First-principles data

At the HSE level, selenium incorporated on the oxygen sublattice (SeO) in monoclinic hafnia in P2_1/c, monoclinic (on the O site with 3 Hf neighbours at a mean 2.08 Å, net spin 1 μB at charge +3 and 0 μB at charge +2) (remark: it has rearranged away from the named sites; one charge is never the lowest (negative U); such values missed their lab check) shows a relaxation energy (charge +3, from the geometry of charge +2) of 1.08 eV, a Huang Rhys factor (charge +3, from the geometry of charge +2) of 32, an effective phonon energy (charge +3, along the +3/+2 configuration coordinate) of 28 meV, a relaxation energy (charge +2, from the geometry of charge +3) of 1.09 eV, a Huang Rhys factor (charge +2, from the geometry of charge +3) of 38 and an effective phonon energy (charge +2, along the +3/+2 configuration coordinate) of 23 meV. According to HSE, Co on Si's site in diamond cubic Si in Fd-3m (net spin 2 μB at charge -1 and 3 μB at charge -2) (remark: such values missed their lab check) has a relaxation energy (charge -1, from the geometry of charge -2) of 0.12 eV, a Huang Rhys factor (charge -1, from the geometry of charge -2) of 6.0, an effective phonon energy (charge -1, along the -1/-2 configuration coordinate) of 19 meV, a relaxation energy (charge -2, from the geometry of charge -1) of 0.12 eV, a Huang Rhys factor (charge -2, from the geometry of charge -1) of 6.2 and an effective phonon energy (charge -2, along the -1/-2 configuration coordinate) of 19 meV.